Calculations on a C atom (in C8H12Pt; bonded to H and 2 C, and to N of the surface) of reacted Pt(MeCp)Me3 (split into C9H15Pt (on N and Si) and H (on N)) on clean β-Si₃N₄(0001) slab (areal coverage of 0.67 per square nanometer) with HSE06 ΔSCF on r²SCAN+rVV10 geometries (remark: not checked against measurements; the surface is metastable, as it has a lower form; other products may be lower) yield a core-level C 1s binding-energy shift (relative to C bonded to H, 2 C and Pt in gaseous Pt(MeCp)Me3, C-C 1.43 Å, C-Pt 2.33 Å) of 1.56 eV.
Calculations on a C atom (bonded to H and 2 C; one of 4 alike) of intact adsorbed benzotriazole on dried amorphous SiO₂ surface with strained, exposed Si and a free OH density of 1.4 nm⁻² (areal coverage of 0.69 per square nanometer) with HSE06 ΔSCF on r²SCAN+rVV10 geometries (remark: not checked against measurements; one small patch, and a learned potential made the glass; the surface is metastable, as it has a lower form) yield a core-level C 1s binding-energy shift (relative to C bonded to H and 2 C in gaseous benzotriazole, a mean over 4 such atoms) of 0.78 eV.
With RPBE ΔSCF on r²SCAN+rVV10 geometries, we obtain for a C atom (in C14H17Ru; bonded to H, 2 C and Ru, and to Ru of the surface; one of 2 alike) of the adsorbed product of the step Ru(EtCp)2 → C14H17Ru* + H* (Ru(EtCp)2 dissociates at a C-H bond of an ethyl's CH3) on adsorbate-free Ru(0001) (areal coverage of 0.99 per square nanometer) (remark: not checked against measurements; the product may have lower forms) a core-level C 1s binding-energy shift (relative to C bonded to H, 2 C and Ru in gaseous Ru(EtCp)2, the lower in binding energy of 2 such, after adding the adsorbate-free surface's work function) of 0.25 eV.
Calculations on a C atom (bonded to 1 C at 1.63 Å and 3 Si at 1.91 to 1.95 Å; bonded to the added C; 3.6 Å into the 4H-SiC from the interface) at C on Si's site (charge 0; 2.3 Å into the 4H-SiC from the interface) in a stack of nitrided SiO₂/4H-SiC(112̄0) with r²SCAN ΔSCF on HSE06 geometries (remark: atoms' shifts narrowly missed their lab check; one small model of the interface) yield a C 1s CLS vs. the mean BE inside defect-free 4H-SiC of 0.67 eV.
With PBEsol ΔSCF on r²SCAN+rVV10 geometries, we obtain for a C atom (bonded to 3 H and In, and to Zr of the surface) of intact adsorbed InMe3 on hydroxylated m-ZrO₂(1̄11) slab with 4.5 bridge-bonded OH per nm² of surface (areal coverage of 0.75 per square nanometer) (remark: not checked against measurements; a bond of the surface opens) a shift in carbon 1s binding energy from that of carbon bonded to 3 H and In in trimethylindium vapour of -1.28 eV.
With r²SCAN ΔSCF on r²SCAN+rVV10 geometries, we obtain for a C atom (in C3H9Si; bonded to 3 H and Si; one of 3 alike) of reacted SiMe3Cl (split into C3H9Si (on Si) and Cl (on Si)) on bare Si(111), with adatoms and rest atoms (2×2) (coverage 0.65 per nm²) (remark: not checked against measurements; the real surface's full reconstruction is left out; other products may be lower) a shift of the carbon 1s binding energy from that of carbon bonded to 3 H and one Si in trimethylsilyl chloride vapour of -1.50 eV, an initial-state C 1s binding energy shift vs. C bonded to 3 H and Si in gas-phase SiMe3Cl of 0.22 eV and a relaxation contribution to the C 1s BE shift relative to C bonded to 3 H and Si in the free SiMe3Cl molecule of -1.72 eV.
With PBEsol ΔSCF on r²SCAN+rVV10 geometries, we obtain for a C atom (bonded to 2 H and 2 C; one of 2 alike) of intact adsorbed BuNH2 on amorphous HfO2 with 6.7 OH per nm² (coverage 0.84 per nm²) (remark: not checked against measurements; one small patch, and a learned potential made the glass) a core-level C 1s binding-energy shift (relative to C bonded to 2 H and 2 C in gaseous BuNH2, a mean over 2 such atoms) of -0.92 eV.
With PBEsol ΔSCF on r²SCAN+rVV10 geometries, we obtain for a C atom (bonded to 2 H, C and Zn, and to Ni of the surface) of intact adsorbed ZnEt2 on NiSi(010) (clean surface, Pnma indexing, b = shortest axis) (areal coverage of 0.44 per square nanometer) (remark: not checked against measurements; the thin slab distorts; the surface is metastable, as it has a lower form; at best metastable, as a reacted form is lower) a core-level C 1s binding-energy shift (relative to C bonded to 2 H, C and Zn in gaseous ZnEt2, after adding the adsorbate-free surface's work function) of -1.23 eV.
Calculations on a C atom (bonded to H and 2 C, and to Cu of the surface; one of 2 alike) of intact adsorbed benzaldehyde on adsorbate-free Cu(111) (areal coverage of 1.14 per square nanometer) with RPBE ΔSCF on r²SCAN+rVV10 geometries (remark: not checked against measurements) yield a core-level C 1s binding-energy shift (relative to C bonded to H and 2 C in gaseous benzaldehyde, C-C 1.38 to 1.39 Å, after adding the adsorbate-free surface's work function) of -1.60 eV.
With RPBE ΔSCF on r²SCAN+rVV10 geometries, we obtain for a C atom (in C4H10N; bonded to 3 H and C; C-C 1.52 Å) of reacted Hf(NEt2)4 (split into C12H30HfN3 (on O) and C4H10N (on Mo)) on 0.5 ML O(3-fold hollow)/Mo(110)-(2×1) (areal coverage of 0.55 per square nanometer) (remark: not checked against measurements; other products may be lower) a core-level C 1s binding-energy shift (relative to C bonded to 3 H and C in gaseous Hf(NEt2)4, after adding the adsorbate-free surface's work function) of -0.39 eV.
With r²SCAN ΔSCF on r²SCAN+rVV10 geometries, we obtain for a C atom (in a molecule with no bond to the surface; bonded to 3 H and C; one of 3 alike) of intact adsorbed (2,4-dimethylpentadienyl)(ethylcyclopentadienyl)ruthenium on a-Al₂O₃ functionalized with OH at 7.2 groups/nm² (areal coverage of 0.90 per square nanometer) (remark: not checked against measurements; one small patch, and a learned potential made the glass; the surface is metastable, as it has a lower form) a core-level C 1s binding-energy shift (relative to C bonded to 3 H and C in gaseous Ru(EtCp)(dmpd), C-C 1.50 Å) of -0.48 eV, an initial-state part of the C 1s shift (relative to C bonded to 3 H and C in gaseous Ru(EtCp)(dmpd), C-C 1.50 Å) of 0.35 eV and a final-state (screening) part of the C 1s shift (relative to C bonded to 3 H and C in gaseous Ru(EtCp)(dmpd), C-C 1.50 Å) of -0.83 eV.
Calculations on a C atom (in C4H12HfN2; bonded to 3 H and N; C-N 1.46 Å; one of 3 alike) of the adsorbed product of the step Hf(NMe2)3* → Hf(NMe2)2* + NMe2* (earlier: Hf(NMe2)4 dissociates at its bond to NMe2) on bare TiN(100) (coverage 0.86 per nm²) with r²SCAN ΔSCF on r²SCAN+rVV10 geometries (remark: not checked against measurements; the program warned about the relaxation's electronic state; the product may have lower forms) yield a core-level C 1s binding-energy shift (relative to C bonded to 3 H and N in gaseous Hf(NMe2)4, a mean over 8 such atoms, after adding the adsorbate-free surface's work function) of -1.78 eV, an initial-state part of the C 1s shift (relative to C bonded to 3 H and N in gaseous Hf(NMe2)4, a mean over 8 such atoms, after adding the adsorbate-free surface's work function) of 0.22 eV and a final-state (screening) part of the C 1s shift (relative to C bonded to 3 H and N in gaseous Hf(NMe2)4, a mean over 8 such atoms, after adding the adsorbate-free surface's work function) of -2.00 eV.